First-principles data

Compound & Space group & Method & Magnetic moment per atom [Bohr magnetons per atom] \\
\hline
CrTi4NbN6 & P-3m1 & GGA-PBEsol & 0.17 \\